Computed values

## Ta₅NbC₆ [C2/m, #12], dilute solid solution of platinum
r²SCAN results
solution energy of Pt: 3.30 eV
heat of solution of platinum at its solubility limit: 4.02 eV
lattice volume change per dissolved platinum atom: 15.1 Å3

## FeB-type titanium monosilicide, dilute solid solution of platinum
r²SCAN results
solution energy of Pt: -0.20 eV
heat of solution of platinum at its solubility limit: 1.41 eV
lattice volume change per dissolved platinum atom: 7.2 Å3

## Ti₃NbN₄ [Pm3̄m, #221], dilute solid solution of platinum
r²SCAN results
solution energy of Pt: 3.50 eV
heat of solution of platinum at its solubility limit: 4.26 eV
lattice volume change per dissolved platinum atom: 14.5 Å3

## theta-TaN [P-6m2], dilute Pt solute
r²SCAN results
solution energy of Pt: 3.49 eV
heat of solution of platinum at its solubility limit: 3.98 eV
lattice volume change per dissolved platinum atom: 2.0 Å3